TASK predicts that rhombohedral ThNF (space group R-3m) has a calculated excess of the least direct gap over the band gap in TASK of 0.00 eV.
r²SCAN+rVV10 predicts that monoclinic Zr7Te5 (space group C2/m) has a density of 6.55 g/cm³, a cohesive energy of 5.41 eV/atom and a states at Fermi level of 0.517 per eV per atom.
hybrid DFT (HSE06) gives rock-salt CaS a formation energy of -2.33 eV per atom. In experiments on CaS (Fm-3m), the formation enthalpy is -482 kJ/mol (cubic).
a learned potential, on a structure that the potential relaxed and DFT didn't predicts that cubic OsBe2Si (space group F-43m) has a volume by a learned potential, on a structure that it relaxed and DFT didn't of 10.85 Å³ per atom, a formation energy by a learned potential, on a structure that it relaxed and DFT didn't of 0.067 eV per atom and an energy above rivals by a learned potential, on a structure that it relaxed and DFT didn't of 467 meV per atom.
Our DFT code (PBEsol) predicts that TiN: the TiN(001) surface with 3 O added, structure 9eec5c has an energy from the start of -3.41 eV.
VASP (PBEsol, Makov-Payne) gives the germanium defect in Al43In5N48 a (+/−) depth of -0.157 eV and a correlation energy U of 0.407 eV.
r²SCAN+rVV10 predicts that monoclinic SrSnAs2 (space group P2/m) has a net magnetic moment of 0.00 μB per atom.
hybrid DFT (HSE06) gives trigonal TlAsTeO6 (space group P312) a calculated least direct gap of 3.47 eV.
VASP (RPBE) gives Os(0001) at −1.5% strain, 25 °C, 100 Pa a lowest exchange energy with the second layer of 0.00 eV, a barrier of O + H of 1.44 eV, a barrier of OH + H of 0.91 eV and a log10 of the cleaning time in seconds of 10.7.
hybrid DFT (HSE06) predicts that rhombohedral NbIO6 (space group R-3) has a calculated band gap of 3.22 eV.
vdW-DF3-opt2 predicts that lucabindiite (KAs4O6Cl) has a density of 3.68 g/cm³ and an energy above competing phases of -11 meV/atom.
DFT (r2SCAN) predicts that hexagonal Ba3TiO5 (space group P6_3mc) has a net magnetic moment of 0.00 μB per atom.